With rev-vdW-DF2, we obtain for the Al-terminated γ-TiAl(110) surface reaction TiF4* + Al(N(CH3)2)3* → TiF3* + Al(N(CH3)2)3F* (remark: this method missed its lab check) an Ea relative to separately adsorbed reactants of 1.23 eV.
Calculations on the surface step TaCl5* + AlH2* → TaCl4* + AlH2Cl* on the aluminum-terminated (110) face of Al3Ta with r²SCAN+rVV10//rev-vdW-DF2 (remark: the same calculation in rev-vdW-DF2 missed its lab check) yield an Ea relative to separately adsorbed reactants of 0.04 eV.
With r²SCAN+rVV10//rev-vdW-DF2, we obtain for the Langmuir–Hinshelwood step cyclo[C(CHCH2)CHCHCHCHCH](a) + O(a) → cyclo[C(CHCH)CHCHCHCHCH](a) + OH(a) over Mo(111) (remark: the same calculation in rev-vdW-DF2 missed its lab check) an Ea relative to separately adsorbed reactants of 1.08 eV.
Calculations on acac(ads) + HCOOH(ads) → Hacac(ads) + HCOO(ads) on Ir(111) (Hacac: acetylacetone (enol), acac: acetylacetonate) with RPBE//rev-vdW-DF2 yield an Ea relative to separately adsorbed reactants of 0.16 eV.